DFT results

r2SCAN meta-GGA gives Ca2Rh3PtSb4 (P-4m2) a theoretical band gap with SOC of 0.00 eV. r2SCAN meta-GGA predicts that ScZr2TaC4 (P2/m) has a theoretical band gap with SOC of 0.00 eV. r2SCAN meta-GGA gives Hf2AuSb3 (P-4m2) a theoretical band gap with SOC of 0.00 eV. r2SCAN meta-GGA predicts that KAuSn3 (I4mm) has a theoretical band gap with SOC of 0.00 eV. r2SCAN meta-GGA predicts that MgPt12In3 (P4/mmm) has a theoretical band gap with SOC of 0.00 eV. r2SCAN meta-GGA predicts that Y5PtAg4 (P4/mmm) has a theoretical band gap with SOC of 0.00 eV. HSE06 hybrid DFT gives SrIr2Si2 (Fddd) a theoretical band gap with SOC of 0.00 eV. r2SCAN meta-GGA predicts that Y3Sc3ReTe2 (P-62m) has a theoretical band gap with SOC of 0.00 eV. r2SCAN meta-GGA predicts that LaPdSbH (P3m1) has a theoretical band gap with SOC of 0.00 eV. r2SCAN+U predicts that Rb4Np3O10 (I4/mmm) has a theoretical band gap with SOC of 0.00 eV. r2SCAN meta-GGA predicts that Ba6IrCu (R-3) has a theoretical band gap with SOC of 0.00 eV. HSE06 hybrid DFT gives Mg4BiSbN (Cmcm) a theoretical band gap with SOC of 0.00 eV. r2SCAN meta-GGA predicts that VCoIrAl (F-43m) has a theoretical band gap with SOC of 0.00 eV. HSE06 hybrid DFT gives In2Hf3S6 (C2/m) a theoretical band gap with SOC of 0.00 eV. r2SCAN meta-GGA gives Pu2TeF3 (C2/m) a theoretical band gap with SOC of 0.00 eV. r2SCAN meta-GGA predicts that Mg8PdAu2 (C2/m) has a theoretical band gap with SOC of 0.00 eV.